Relaxed structures from a DFT study of these cases:
- trimethylindium adsorbed on a full inhibitor layer of butanethiol (bound by BuSH + OH* → C4H9S* + H2O; 3.3 per nm²) on amorphous HfO2 with 6.7 OH per nm²
- the reaction O-H* + InMe3 → O-InMe2* + CH4 (InMe3 = trimethylindium) at a full inhibitor layer of butanethiol (bound by BuSH + OH* → C4H9S* + H2O; 3.3 per nm²) on amorphous HfO2 with 6.7 OH per nm²
- the reaction [C4H9S]* + InMe3 → Me* + [C4H9S]InMe2 (InMe3 = trimethylindium) at a full inhibitor layer of butanethiol (bound by BuSH + OH* → C4H9S* + H2O; 3.3 per nm²) on amorphous HfO2 with 6.7 OH per nm²
- trimethylindium adsorbed on a full inhibitor layer of butanethiol (bound by BuSH + OH* → C4H9S* + H2O; 3.3 per nm²), less one molecule per cell, on amorphous HfO2 with 6.7 OH per nm²
- the reaction O-H* + InMe3 → O-InMe2* + CH4 (InMe3 = trimethylindium) at a full inhibitor layer of butanethiol (bound by BuSH + OH* → C4H9S* + H2O; 3.3 per nm²), less one molecule per cell, on amorphous HfO2 with 6.7 OH per nm²
- the reaction [C4H9S]* + InMe3 → Me* + [C4H9S]InMe2 (InMe3 = trimethylindium) at a full inhibitor layer of butanethiol (bound by BuSH + OH* → C4H9S* + H2O; 3.3 per nm²), less one molecule per cell, on amorphous HfO2 with 6.7 OH per nm²

They can include metastable forms and reference structures, such as a clean host or a free molecule. Learned potentials proposed many of the starting structures, and made any amorphous part.

A slab (C19H55Hf28InO59S4), relaxed in r2SCAN+rVV10 with the first 49 atoms held:
166
Lattice="11.0452 0 0 -0.3012 10.8186 0 0 0 30" pbc="T T F"
H 3.936 6.808 6
O 4.147 7.473 6.655
H 0.503 1.544 7.021
H 2.618 3.776 7.005
O 1.034 0.885 7.479
O 1.971 3.436 7.627
H 6.892 8.544 7.691
O 1.544 9.102 7.87
O 9.528 8.735 8.066
Hf 3.057 7.979 8.209
H 4.377 10.627 8.22
O 2.018 6.307 8.3
O 4.565 9.685 8.312
O 6.901 8.257 8.61
Hf -0.088 9.996 8.559
O 10.165 4.413 8.75
Hf 2.333 1.742 8.914
O 4.261 1.958 8.916
Hf 1.026 4.792 8.981
H 6.879 6.044 8.958
O 9.872 0.572 9.287
O 6.962 5.309 9.578
O 7.571 2.533 9.751
Hf 8.725 8.243 9.782
O 1.72 0.124 9.932
Hf 5.617 9.168 10.042
O 1.548 3.061 10.13
Hf 8.717 4.309 10.109
O 3.958 7.954 10.117
Hf 5.618 2.347 10.356
O 9.403 6.454 10.389
O 10.53 9.066 10.431
O 5.564 0.263 10.567
Hf 8.797 1.012 10.78
O 7.66 9.826 10.836
O 0.983 5.385 10.872
O 5.046 4.194 10.951
O 6.887 7.56 10.973
O 9.74 2.813 11.216
Hf 6.206 5.764 11.69
O 1.466 8.172 11.661
Hf 0.733 10.249 11.7
Hf -0.152 6.857 11.828
Hf 0.517 3.438 11.92
O 7.726 4.499 11.956
O 4.279 2.079 12.061
O 6.846 1.814 12.203
Hf 3.387 7.977 12.179
O 5.192 9.052 12.168
O 9.965 0.184 12.259
O 1.002 1.497 12.352
O 4.18 6.152 12.361
O 10.278 5.034 12.61
O 2.804 10.182 12.593
Hf 5.136 0.318 12.683
Hf 7.379 8.717 12.737
Hf 4.025 3.962 12.798
O 9.398 8.118 12.8
O 2.04 4.134 13.178
O 6.83 6.872 13.394
Hf 7.378 3.182 13.6
O 5.776 4.394 13.611
O 6.66 10.448 13.551
O 0.425 9.892 13.713
O 0.396 6.846 13.91
Hf 10.77 1.066 13.986
O -0.035 3.137 14.244
O 8.832 1.787 14.286
O 3.032 8.059 14.27
O 3.793 2.785 14.531
O 4.419 0.168 14.642
Hf 10.276 5.12 14.591
Hf 10.13 8.612 14.746
Hf 2.232 10.088 14.743
O 8.275 4.734 14.833
O 7.898 8.703 14.917
O 1.572 1.166 15.035
O 6.453 1.926 15.033
Hf 1.924 3.309 15.124
H 4.865 7.461 15.101
Hf 7.877 0.254 15.169
Hf 7.509 6.657 15.267
O 3.293 5.224 15.418
Hf 1.864 6.838 15.422
O 9.572 10.536 15.353
O 9.521 6.826 15.603
O 0.822 5.012 15.842
O 5.454 7.048 15.761
O 0.91 8.602 15.834
Hf 4.624 1.716 15.998
H 6.327 3.614 16.739
O 5.366 3.631 16.827
O 2.862 2.682 16.91
Hf 4.514 5.552 16.886
O 3.031 7.068 17.166
S 3.065 10.447 17.231
H 1.208 0.655 17.344
S 6.741 0.613 17.424
H 3.089 7.915 17.637
H 2.932 3.194 17.743
S 6.999 6.175 17.766
H 9.117 5.087 17.936
H 0.919 9.847 18.028
C 1.444 10.804 18.016
H 6.114 9.131 18.091
H 7.807 3.931 18.252
H 0.49 5.937 18.447
C 8.169 4.943 18.462
H 0.546 7.705 18.506
C 6.343 10.054 18.627
H 8.449 9.633 18.791
S 3.506 4.778 19.125
C 0.475 6.802 19.117
H 10.849 1.328 19.331
H 5.487 10.281 19.264
C 1.819 0.578 19.408
H 2.291 1.564 19.368
H 5.764 4.036 19.419
C 7.617 9.925 19.445
H 10.561 6.814 19.634
H 3.548 8.925 19.682
H 4.413 1.994 19.832
H 8.184 0.085 19.864
C 0.418 0.709 19.998
C 8.355 5.158 19.955
H 10.689 10.541 20.018
C 4.9 4.072 20.082
H 10.314 4.266 20.076
H 8.697 6.182 20.124
H 7.201 7.937 20.14
H 2.138 10.771 20.06
H 8.998 3.154 20.424
H 4.661 7.763 20.418
H 7.391 5.073 20.464
In 2.147 6.651 20.526
C 3.673 8.223 20.509
C 4.629 2.693 20.649
C 9.345 4.183 20.581
C 7.462 8.908 20.572
H 6.683 2.072 20.76
H 9.577 8.482 20.817
H 5.114 4.786 20.881
H 6.615 9.197 21.201
H 3.737 2.72 21.286
H 5.22 0.1 21.426
C 0.425 1.308 21.396
C 5.829 2.183 21.442
H 0.865 2.309 21.389
H 3.652 8.79 21.443
C 8.718 8.783 21.423
H 10.459 1.393 21.8
H 8.969 9.737 21.896
H 1.01 0.692 22.084
C 5.545 0.861 22.14
C 9.509 4.462 22.069
H 6.123 2.936 22.182
H 1.512 4.521 22.173
H 9.902 5.469 22.229
H 8.591 8.042 22.215
C 1.993 5.482 22.363
H 10.199 3.762 22.541
H 8.548 4.391 22.586
H 6.429 0.481 22.655
H 2.989 5.295 22.771
H 4.749 0.976 22.879
H 1.413 6.006 23.125

A slab (C19H55Hf28InO59S4), relaxed in r2SCAN+rVV10 with the first 49 atoms held:
166
Lattice="11.0452 0 0 -0.3012 10.8186 0 0 0 30" pbc="T T F"
H 3.936 6.808 6
O 4.147 7.473 6.655
H 0.503 1.544 7.021
H 2.618 3.776 7.005
O 1.034 0.885 7.479
O 1.971 3.436 7.627
H 6.892 8.544 7.691
O 1.544 9.102 7.87
O 9.528 8.735 8.066
Hf 3.057 7.979 8.209
H 4.377 10.627 8.22
O 2.018 6.307 8.3
O 4.565 9.685 8.312
O 6.901 8.257 8.61
Hf -0.088 9.996 8.559
O 10.165 4.413 8.75
Hf 2.333 1.742 8.914
O 4.261 1.958 8.916
Hf 1.026 4.792 8.981
H 6.879 6.044 8.958
O 9.872 0.572 9.287
O 6.962 5.309 9.578
O 7.571 2.533 9.751
Hf 8.725 8.243 9.782
O 1.72 0.124 9.932
Hf 5.617 9.168 10.042
O 1.548 3.061 10.13
Hf 8.717 4.309 10.109
O 3.958 7.954 10.117
Hf 5.618 2.347 10.356
O 9.403 6.454 10.389
O 10.53 9.066 10.431
O 5.564 0.263 10.567
Hf 8.797 1.012 10.78
O 7.66 9.826 10.836
O 0.983 5.385 10.872
O 5.046 4.194 10.951
O 6.887 7.56 10.973
O 9.74 2.813 11.216
Hf 6.206 5.764 11.69
O 1.466 8.172 11.661
Hf 0.733 10.249 11.7
Hf -0.152 6.857 11.828
Hf 0.517 3.438 11.92
O 7.726 4.499 11.956
O 4.279 2.079 12.061
O 6.846 1.814 12.203
Hf 3.387 7.977 12.179
O 5.192 9.052 12.168
O 9.962 0.187 12.263
O 1.001 1.498 12.358
O 4.175 6.15 12.356
O 10.281 5.034 12.604
O 2.799 10.184 12.587
Hf 5.133 0.317 12.68
Hf 7.377 8.716 12.738
Hf 4.021 3.963 12.802
O 9.394 8.114 12.802
O 2.037 4.135 13.185
O 6.811 6.873 13.402
O 6.662 10.448 13.547
Hf 7.377 3.181 13.599
O 5.773 4.39 13.616
O 0.42 9.891 13.712
O 0.405 6.848 13.907
Hf 10.766 1.069 13.992
O -0.036 3.139 14.25
O 8.829 1.789 14.299
O 3.042 8.069 14.273
O 3.779 2.771 14.53
O 4.418 0.152 14.635
Hf 10.288 5.125 14.583
Hf 10.133 8.613 14.747
Hf 2.221 10.086 14.74
O 8.287 4.744 14.793
O 7.894 8.703 14.921
O 1.561 1.163 15.05
O 6.452 1.92 15.038
Hf 1.921 3.303 15.137
Hf 7.87 0.247 15.17
H 4.906 7.566 15.235
Hf 7.514 6.652 15.263
O 3.321 5.23 15.422
Hf 1.886 6.829 15.415
O 9.57 10.534 15.354
O 9.522 6.828 15.592
O 0.838 5.025 15.834
O 0.913 8.594 15.837
O 5.491 7.106 15.865
Hf 4.619 1.7 15.99
O 5.306 3.603 16.807
H 6.27 3.57 16.817
O 2.846 2.68 16.934
Hf 4.538 5.551 16.908
H 8.068 3.757 17
O 3.002 7.034 17.205
S 3.096 10.428 17.189
H 10.397 2.936 17.317
S 6.719 0.55 17.433
H 1.074 0.11 17.543
H 3.065 7.902 17.634
H 2.931 3.247 17.724
H 9.919 5.369 17.68
S 7.105 5.864 17.705
C 8.067 4.314 17.944
H 5.716 9.111 17.879
C 1.928 0.002 18.214
C 10.396 3.368 18.33
C 9.503 4.609 18.349
H 0.379 3.693 18.525
C 6.127 9.909 18.5
H 8.063 8.964 18.597
H 2.119 0.976 18.665
H 7.548 3.724 18.701
H 1.062 8.825 18.769
H 9.007 1.883 19.11
H 5.21 3.025 19.14
S 3.651 4.862 19.202
H 5.337 10.224 19.184
H 10.702 1.468 19.329
C 9.993 2.297 19.336
H 9.508 5.052 19.347
C 7.339 9.433 19.275
C 1.371 9.751 19.264
H 0.49 6.489 19.554
H 3.346 8.961 19.654
H 7.849 10.281 19.744
C 4.756 3.599 19.95
H 6.271 7.665 19.883
H 0.509 10.081 19.859
H 3.866 0.576 20.132
C 2.545 9.473 20.202
H 9.969 2.708 20.349
H 6.415 4.925 20.294
H 8.692 7.222 20.331
C 6.901 8.434 20.345
H 4.104 2.932 20.517
H 7.144 2.51 20.642
C 0.461 6.492 20.646
C 5.818 4.198 20.856
C 3.112 10.721 20.866
H 10.639 5.91 20.967
H 0.317 7.519 20.982
C 8.074 7.77 21.046
H 2.219 8.767 20.967
H 6.267 8.951 21.074
H 1.713 2.889 21.177
H 2.636 0.465 21.39
C 6.724 3.124 21.449
In 2.252 5.576 21.492
H 8.716 8.508 21.532
H 3.884 10.461 21.593
H 8.47 4.389 21.672
H 5.337 4.761 21.662
H 4.403 7.275 21.747
H 7.735 7.067 21.809
H 6.125 2.444 22.065
C 1.964 3.481 22.061
C 7.851 3.723 22.28
H 2.834 3.034 22.546
C 3.731 6.838 22.488
H 8.5 2.952 22.698
H 1.122 3.414 22.754
H 3.235 7.653 23.019
H 7.452 4.314 23.108
H 4.327 6.275 23.208

A slab (C19H55Hf28InO59S4), relaxed in r2SCAN+rVV10 with the first 49 atoms held:
166
Lattice="11.0452 0 0 -0.3012 10.8186 0 0 0 30" pbc="T T F"
H 3.936 6.808 6
O 4.147 7.473 6.655
H 0.503 1.544 7.021
H 2.618 3.776 7.005
O 1.034 0.885 7.479
O 1.971 3.436 7.627
H 6.892 8.544 7.691
O 1.544 9.102 7.87
O 9.528 8.735 8.066
Hf 3.057 7.979 8.209
H 4.377 10.627 8.22
O 2.018 6.307 8.3
O 4.565 9.685 8.312
O 6.901 8.257 8.61
Hf -0.088 9.996 8.559
O 10.165 4.413 8.75
Hf 2.333 1.742 8.914
O 4.261 1.958 8.916
Hf 1.026 4.792 8.981
H 6.879 6.044 8.958
O 9.872 0.572 9.287
O 6.962 5.309 9.578
O 7.571 2.533 9.751
Hf 8.725 8.243 9.782
O 1.72 0.124 9.932
Hf 5.617 9.168 10.042
O 1.548 3.061 10.13
Hf 8.717 4.309 10.109
O 3.958 7.954 10.117
Hf 5.618 2.347 10.356
O 9.403 6.454 10.389
O 10.53 9.066 10.431
O 5.564 0.263 10.567
Hf 8.797 1.012 10.78
O 7.66 9.826 10.836
O 0.983 5.385 10.872
O 5.046 4.194 10.951
O 6.887 7.56 10.973
O 9.74 2.813 11.216
Hf 6.206 5.764 11.69
O 1.466 8.172 11.661
Hf 0.733 10.249 11.7
Hf -0.152 6.857 11.828
Hf 0.517 3.438 11.92
O 7.726 4.499 11.956
O 4.279 2.079 12.061
O 6.846 1.814 12.203
Hf 3.387 7.977 12.179
O 5.192 9.052 12.168
O 9.966 0.185 12.261
O 1.004 1.498 12.357
O 4.181 6.152 12.362
O 10.279 5.032 12.608
O 2.804 10.185 12.592
Hf 5.13 0.316 12.683
Hf 7.378 8.718 12.736
Hf 4.025 3.962 12.801
O 9.396 8.115 12.799
O 2.04 4.131 13.181
O 6.825 6.872 13.393
Hf 7.38 3.181 13.598
O 5.776 4.392 13.616
O 6.657 10.447 13.552
O 0.425 9.893 13.712
O 0.399 6.844 13.906
Hf 10.771 1.067 13.991
O -0.032 3.137 14.248
O 8.834 1.789 14.287
O 3.035 8.064 14.268
O 3.792 2.775 14.531
O 4.416 0.165 14.646
Hf 10.281 5.12 14.589
Hf 10.13 8.612 14.744
Hf 2.226 10.09 14.747
O 8.28 4.736 14.822
O 7.901 8.703 14.914
O 6.456 1.927 15.041
O 1.569 1.163 15.051
Hf 1.926 3.306 15.127
H 4.882 7.518 15.137
Hf 7.877 0.253 15.169
Hf 7.516 6.658 15.262
O 3.303 5.226 15.406
Hf 1.868 6.836 15.416
O 9.572 10.534 15.352
O 9.526 6.826 15.596
O 0.828 5.013 15.843
O 5.471 7.085 15.783
O 0.91 8.599 15.831
Hf 4.628 1.711 15.999
H 6.319 3.621 16.699
O 5.361 3.632 16.812
O 2.874 2.688 16.918
Hf 4.532 5.565 16.865
O 3.037 7.076 17.152
S 3.07 10.421 17.233
S 6.744 0.571 17.426
H 3.1 7.944 17.586
H 2.95 3.229 17.732
H 9.161 4.976 17.709
S 7.055 6.092 17.742
H 0.748 10.155 17.718
H 1.559 1.03 17.848
H 7.853 3.8 17.922
H 6.314 9.031 17.939
C 1.814 0.006 18.119
C 8.231 4.775 18.248
C 6.356 9.939 18.544
H 0.279 6.058 18.611
H 0.717 7.773 18.613
H 8.461 9.786 18.965
S 3.526 4.839 19.096
H 5.402 10.03 19.065
C 0.459 6.926 19.253
H 5.731 3.969 19.383
C 7.521 9.905 19.519
H 4.301 1.978 19.639
C 1.645 10.659 19.621
H 9.062 2.689 19.726
H 10.415 3.813 19.698
C 8.483 4.765 19.746
H 10.572 7.165 19.77
H 1.851 9.611 19.861
H 7.888 0.05 20.038
H 2.802 0.415 19.987
C 4.858 4.011 20.035
H 8.904 5.727 20.05
H 7.358 7.82 20.017
H 10.571 10.543 19.982
H 0.487 1.344 20.12
C 9.429 3.635 20.145
H 3.977 8.396 20.099
H 7.537 4.652 20.282
C 0.687 0.291 20.355
C 4.506 2.615 20.509
C 7.374 8.781 20.541
H 6.545 1.965 20.686
In 2.062 6.472 20.685
H 5.094 4.665 20.878
C 3.647 7.944 21.038
H 6.404 8.875 21.038
H 3.59 2.645 21.109
H 9.471 8.698 21.107
H 4.762 10.759 21.077
C 5.652 2.017 21.322
H 4.504 7.445 21.499
C 8.489 8.793 21.578
C 9.553 3.517 21.657
H 3.323 8.746 21.704
H 1.391 4.035 21.821
C 0.814 0.111 21.862
C 5.325 0.639 21.875
H 10.257 2.733 21.943
H 5.899 2.697 22.146
H 8.585 3.281 22.107
H 9.909 4.453 22.092
H 8.487 9.729 22.144
H 0.719 9.885 22.112
C 1.804 4.954 22.242
H 1.635 0.715 22.258
H 8.379 7.972 22.291
H 6.169 0.215 22.422
H 10.946 0.403 22.384
H 4.473 0.683 22.558
H 2.776 4.726 22.687
H 1.141 5.29 23.042

A slab (C16H46Hf28O59S4), relaxed in r2SCAN+rVV10 with the first 49 atoms held:
153
Lattice="11.0452 0 0 -0.3012 10.8186 0 0 0 30" pbc="T T F"
H 3.936 6.808 6
O 4.147 7.473 6.655
H 0.503 1.544 7.021
H 2.618 3.776 7.005
O 1.034 0.885 7.479
O 1.971 3.436 7.627
H 6.892 8.544 7.691
O 1.544 9.102 7.87
O 9.528 8.735 8.066
Hf 3.057 7.979 8.209
H 4.377 10.627 8.22
O 2.018 6.307 8.3
O 4.565 9.685 8.312
O 6.901 8.257 8.61
Hf -0.088 9.996 8.559
O 10.165 4.413 8.75
Hf 2.333 1.742 8.914
O 4.261 1.958 8.916
Hf 1.026 4.792 8.981
H 6.879 6.044 8.958
O 9.872 0.572 9.287
O 6.962 5.309 9.578
O 7.571 2.533 9.751
Hf 8.725 8.243 9.782
O 1.72 0.124 9.932
Hf 5.617 9.168 10.042
O 1.548 3.061 10.13
Hf 8.717 4.309 10.109
O 3.958 7.954 10.117
Hf 5.618 2.347 10.356
O 9.403 6.454 10.389
O 10.53 9.066 10.431
O 5.564 0.263 10.567
Hf 8.797 1.012 10.78
O 7.66 9.826 10.836
O 0.983 5.385 10.872
O 5.046 4.194 10.951
O 6.887 7.56 10.973
O 9.74 2.813 11.216
Hf 6.206 5.764 11.69
O 1.466 8.172 11.661
Hf 0.733 10.249 11.7
Hf -0.152 6.857 11.828
Hf 0.517 3.438 11.92
O 7.726 4.499 11.956
O 4.279 2.079 12.061
O 6.846 1.814 12.203
Hf 3.387 7.977 12.179
O 5.192 9.052 12.168
O 9.966 0.186 12.262
O 1.003 1.498 12.356
O 4.176 6.149 12.359
O 10.279 5.031 12.603
O 2.804 10.184 12.591
Hf 5.129 0.316 12.683
Hf 7.377 8.719 12.733
Hf 4.024 3.962 12.802
O 9.395 8.115 12.798
O 2.039 4.134 13.186
O 6.811 6.877 13.393
O 6.659 10.449 13.545
Hf 7.378 3.179 13.6
O 5.775 4.391 13.616
O 0.429 9.895 13.713
O 0.399 6.843 13.903
Hf 10.775 1.07 13.992
O 8.834 1.788 14.289
O -0.031 3.14 14.254
O 3.041 8.066 14.268
O 3.79 2.774 14.538
O 4.417 0.16 14.647
Hf 10.279 5.124 14.584
Hf 10.135 8.611 14.742
Hf 2.232 10.083 14.746
O 8.279 4.741 14.808
O 7.898 8.708 14.913
O 1.577 1.168 15.049
O 6.456 1.919 15.047
Hf 1.928 3.32 15.14
Hf 7.877 0.247 15.164
H 4.881 7.523 15.186
Hf 7.508 6.664 15.257
O 3.297 5.211 15.423
Hf 1.884 6.821 15.409
O 9.576 10.533 15.352
O 9.521 6.829 15.598
O 5.475 7.085 15.824
O 0.911 8.587 15.827
O 0.815 5.02 15.85
Hf 4.618 1.71 16.003
H 6.327 3.589 16.718
O 5.368 3.6 16.822
O 2.863 2.71 16.946
Hf 4.537 5.534 16.907
O 3.008 7.055 17.158
H 8.747 4.354 17.27
S 3.041 10.437 17.251
S 6.722 0.523 17.419
H 1.224 0.723 17.391
H 3.086 7.914 17.602
H 2.97 3.268 17.745
S 7.077 6.033 17.715
H 6.098 8.995 17.897
H 0.842 9.85 17.888
C 1.403 10.779 18.005
C 8.279 4.73 18.184
C 6.303 9.875 18.511
H 7.735 3.899 18.642
H -0.098 3.988 18.64
H 9.788 6.168 18.681
H 8.394 9.412 18.708
C 9.312 5.296 19.142
H 5.426 10.051 19.135
S 3.68 4.996 19.197
H 5.853 3.932 19.316
H 10.778 1.155 19.391
C 7.553 9.69 19.355
C 1.74 0.39 19.457
H 2.226 1.366 19.544
C 10.377 4.277 19.532
H 4.281 2.049 19.57
H 7.825 10.646 19.818
H 9.894 3.367 19.907
H 10.588 10.312 19.932
C 0.323 0.475 20.017
C 5.012 4.021 20
H 8.801 5.656 20.042
H 7.067 7.688 19.97
H 2.032 10.503 20.051
H 0.748 5.758 20.237
C 4.57 2.641 20.447
C 7.358 8.633 20.438
H 6.513 1.727 20.532
C 0.272 4.839 20.588
H 9.451 8.107 20.663
H 1.076 4.142 20.826
H 5.343 4.612 20.858
H 4.491 10.746 21.015
H 3.675 2.726 21.074
H 6.522 8.931 21.08
C 5.667 1.905 21.208
C 8.61 8.432 21.28
C 0.285 0.941 21.465
H 10.774 5.068 21.509
H 0.752 1.923 21.574
C 5.181 0.587 21.795
H 10.306 1.02 21.835
H 8.906 9.36 21.777
H 6.044 2.547 22.012
H 0.821 0.245 22.115
H 8.456 7.676 22.053
H 5.981 0.057 22.315
H 4.371 0.756 22.509

A slab (C19H55Hf28InO59S4), relaxed in r2SCAN+rVV10 with the first 49 atoms held:
166
Lattice="11.0452 0 0 -0.3012 10.8186 0 0 0 30" pbc="T T F"
H 3.936 6.808 6
O 4.147 7.473 6.655
H 0.503 1.544 7.021
H 2.618 3.776 7.005
O 1.034 0.885 7.479
O 1.971 3.436 7.627
H 6.892 8.544 7.691
O 1.544 9.102 7.87
O 9.528 8.735 8.066
Hf 3.057 7.979 8.209
H 4.377 10.627 8.22
O 2.018 6.307 8.3
O 4.565 9.685 8.312
O 6.901 8.257 8.61
Hf -0.088 9.996 8.559
O 10.165 4.413 8.75
Hf 2.333 1.742 8.914
O 4.261 1.958 8.916
Hf 1.026 4.792 8.981
H 6.879 6.044 8.958
O 9.872 0.572 9.287
O 6.962 5.309 9.578
O 7.571 2.533 9.751
Hf 8.725 8.243 9.782
O 1.72 0.124 9.932
Hf 5.617 9.168 10.042
O 1.548 3.061 10.13
Hf 8.717 4.309 10.109
O 3.958 7.954 10.117
Hf 5.618 2.347 10.356
O 9.403 6.454 10.389
O 10.53 9.066 10.431
O 5.564 0.263 10.567
Hf 8.797 1.012 10.78
O 7.66 9.826 10.836
O 0.983 5.385 10.872
O 5.046 4.194 10.951
O 6.887 7.56 10.973
O 9.74 2.813 11.216
Hf 6.206 5.764 11.69
O 1.466 8.172 11.661
Hf 0.733 10.249 11.7
Hf -0.152 6.857 11.828
Hf 0.517 3.438 11.92
O 7.726 4.499 11.956
O 4.279 2.079 12.061
O 6.846 1.814 12.203
Hf 3.387 7.977 12.179
O 5.192 9.052 12.168
O 9.976 0.185 12.257
O 1.01 1.496 12.36
O 4.196 6.158 12.366
O 10.278 5.04 12.614
O 2.808 10.188 12.597
Hf 5.137 0.318 12.687
Hf 7.382 8.704 12.738
Hf 4.043 3.973 12.813
O 9.403 8.124 12.808
O 2.045 4.096 13.135
O 6.84 6.856 13.401
O 6.679 10.441 13.524
Hf 7.408 3.174 13.583
O 5.8 4.369 13.615
O 0.442 9.903 13.722
O 0.381 6.855 13.924
Hf 10.783 1.065 13.99
O -0.039 3.15 14.224
O 8.85 1.773 14.289
O 3.032 8.082 14.269
O 3.804 2.751 14.527
Hf 10.276 5.143 14.6
O 4.439 0.135 14.657
Hf 10.146 8.591 14.756
Hf 2.243 10.081 14.754
O 8.275 4.731 14.854
H 4.836 7.121 14.948
O 7.88 8.688 14.932
O 6.469 1.877 14.986
O 1.571 1.203 15.073
Hf 1.915 3.335 15.061
Hf 7.899 0.217 15.15
O 3.294 5.21 15.151
Hf 7.478 6.633 15.29
O 9.588 10.515 15.35
Hf 1.913 6.833 15.443
O 9.509 6.825 15.638
O 5.386 6.788 15.679
O 0.827 5.005 15.845
O 0.932 8.616 15.845
Hf 4.688 1.727 15.965
H 6.475 3.594 16.716
O 5.519 3.548 16.822
Hf 4.364 5.322 16.81
O 3.05 3.084 16.882
O 2.988 6.811 17.164
S 3.046 10.59 17.274
S 6.809 0.604 17.404
H 1.341 1.079 17.43
H 2.769 3.027 17.805
H 8.864 4.898 17.845
S 6.837 6.184 17.797
H 0.79 10.232 17.914
C 1.759 0.271 18.032
H 6.103 9.159 18.145
H 0.09 6.507 18.303
C 8.009 4.972 18.522
H 7.523 3.993 18.562
C 6.445 10.074 18.63
H -0.029 8.225 18.726
H 8.499 9.414 18.655
C 0.366 7.26 19.045
In 2.509 7.308 19.208
S 3.383 4.826 19.307
C 7.777 9.881 19.338
H 5.675 10.378 19.34
C 1.872 0.674 19.489
H 0.093 1.883 19.451
H 8.492 0.042 19.599
H 2.574 1.513 19.594
H 5.725 3.012 19.682
H 8.897 6.406 19.836
H 10.869 0.223 19.942
H 10.386 4.426 19.881
C 8.469 5.403 19.903
H -0.075 6.991 20.004
H 5.004 7.965 19.994
C 0.512 1.068 20.054
H 1.99 10.667 20.076
H 7.341 8.021 20.317
C 4.032 8.255 20.39
H 3.946 9.34 20.375
H 9.09 3.432 20.524
C 9.492 4.453 20.515
H 5.423 5.366 20.463
C 5.215 3.212 20.631
C 4.642 4.619 20.615
H 7.601 5.482 20.566
C 7.629 9.037 20.601
H 4.393 2.489 20.691
H 7.313 1.415 20.847
H 9.751 8.664 20.86
H 6.8 9.432 21.199
H 3.952 7.9 21.42
C 8.896 9.013 21.443
C 0.581 1.491 21.514
H 1.23 2.363 21.634
H 4.148 4.841 21.564
H 5.981 0.825 21.836
C 6.766 1.584 21.777
C 6.169 2.984 21.799
H 6.972 3.728 21.768
H 9.136 10.015 21.812
H 10.64 1.753 21.903
C 9.87 4.876 21.929
H 10.265 5.895 21.937
H 0.983 0.687 22.136
H 6.548 6.765 22.288
H 8.788 8.356 22.309
H 10.627 4.22 22.359
H 7.454 1.42 22.608
H 8.997 4.861 22.586
H 5.636 3.15 22.741
C 6.28 6.88 23.337
H 5.363 6.33 23.54
H 6.125 7.937 23.548
H 7.082 6.495 23.964
